First-principles data

We ran DFT (PBEsol) on a cadmium atom occupying an indium lattice site in InAu₂Sb (Pm) (site fraction 1/8) and found that its density of states N(E) averaged over approximately EF ± 0.4 eV is 0.380 states/eV per atom.
When the (11-20) surface of Co2NiCu (R3m) (7.4 Å film) is calculated with HSE12s (remark: doubtful), the vacuum work function is 4.24 eV.
We ran HSE06 hybrid DFT on Nb₄AlC₂As (P6̄m2) and found that its theoretical Eg is 0.00 eV.
We ran HSEsol on the (110) face of Hf₂TaIr (P4/mmm) (d_slab = 4.6 Å) and found that its density of states N(E) averaged over approximately EF ± 0.2 eV is 0.570 states/eV per atom.
We ran DFT (PBEsol) on the (101̄0) face of Rh₂Ni (P3̄m1) (d_slab = 6.8 Å) and found that its density of states N(E) averaged over approximately EF ± 0.2 eV is 1.853 states/eV per atom, its spin polarisation in the vicinity of the Fermi level is -17.75 % and its highest spin moment of any atom is 0.741 μB.
When a (001)-oriented slab of MnAl₂Ge (around 8 Å in thickness, indices relative to the ordered structure's axes) is calculated with HSE06 hybrid DFT, the net magnetization is 0.66 μB/atom.
We ran r2SCAN meta-GGA on the (110) surface of Sr5MgIn4 (P4/mmm) (5.7 Å film) and found that its mean distance to the closest neighbouring atom is 3.432 Å, its film thickness t from the outermost nuclear positions is 3.754 Å and its separation of the closest pair of atoms is 3.391 Å.
When the (101̄0) face of ZrPtSi (P6̄2m) (d_slab = 3.8 Å) is calculated with DFT (PBEsol), the surface energy per unit area is 2.30 J/m^2.
We ran DFT (PBEsol) on TaWCr₂ (P4/mmm) and found that its elastic stiffness c33 is 478.5 GPa, its elastic stiffness c44 is 90.11 GPa and its Hill-averaged Poisson ratio is 0.317.
When the (110) face of ordered Zr₀.₅Ti₁.₅VC₃ (C2/m) (d_slab = 8.7 Å) is calculated with DFT (PBEsol), the density of states N(E) averaged over approximately EF ± 0.2 eV is 0.369 states/eV per atom.
When a neutral ruthenium-on-zirconium antisite (14-fold site) in Zr₆RuTe₂ (P31m) (27-atom supercell) is calculated with r2SCAN meta-GGA, the density of states N(E) averaged over approximately EF ± 0.4 eV is 0.699 states/eV per atom.
When MgZrRhIn (F4̄3m) is calculated with PET-MAD-S 1.6 (machine-learned potential), the lowest zone-centre optic mode frequency (negative when imaginary) is 134.9 cm⁻¹.
When the (010) face of MgCuInTe₃ (Cm) (d_slab = 4.4 Å) is calculated with MS0, the electron affinity is 3.50 eV.
When a (110)-oriented slab of PdAu₈ (~12 Å thick ({100} of the parent cubic lattice), outermost Au replaced by Pt) is calculated with DFT (PBEsol), the density of states N(E) averaged over approximately EF ± 0.2 eV is 1.168 states/eV per atom.
We ran HSE03 on a neutral scandium-on-aluminum antisite in Sc₆Al₂CN (Fm3̄m) (40-atom supercell) and found that its density of states N(E) averaged over approximately EF ± 0.4 eV is 0.385 states/eV per atom.
We ran rMS-RPBEl on a neutral rhodium-on-tungsten antisite (site 2 of 2) in WIr₂Rh (Amm2) (32-atom supercell) and found that its density of states N(E) averaged over approximately EF ± 0.4 eV is 0.738 states/eV per atom.
We ran sX-LDA on the (001) face of Rb₂CdF₄ (I4/mmm) (d_slab = 6.9 Å) and found that its ionization energy is 7.63 eV.
We ran r2SCAN meta-GGA on a bismuth atom occupying a cadmium lattice site in ordered Cd₀.₂₅Hg₀.₅Zn₀.₂₅S (P3m1) (site fraction 1/4) and found that its energy of substitution is 2.51 eV.
When a calcium atom occupying a ruthenium lattice site in layered perovskite Sr₂RuO₄ (I4/mmm) (site fraction 1/5) is calculated with TM (remark: doubtful: the average over energy may be far from the value at the Fermi level itself, and can even change the other way), the density of states N(E) averaged over approximately EF ± 0.4 eV is 0.463 states/eV per atom.
We ran PET-OMat-S (machine-learned potential) on an iridium atom occupying a nickel lattice site in ZrNi₂Si₂ (I4/mmm) (site fraction 1/10) and found that its energy of substitution is -0.08 eV.
We ran PET-MAD-S 1.6 (machine-learned potential) on the (100) face of TaW₅ (C2/m) (d_slab = 14.3 Å) and found that its surface energy per unit area is 4.15 J/m^2.
We ran r2SCAN meta-GGA on a tungsten atom occupying a zirconium lattice site (next to 6 N) in HfZr₃CN₃ (P4mm) (site fraction 1/12) and found that its energy of substitution is 4.24 eV.
When an oxygen atom occupying a fluorine lattice site (site 1 of 3) in CaPdF₅ (C2/c) (3.33% O substitution) is calculated with r2SCAN meta-GGA, the theoretical widest gap in the density of states around EF is 0.500 eV.
We ran HSE12s on the (100) face of YZrGe (P4/nmm) (d_slab = 4.1 Å) and found that its density of states N(E) averaged over approximately EF ± 0.2 eV is 1.324 states/eV per atom.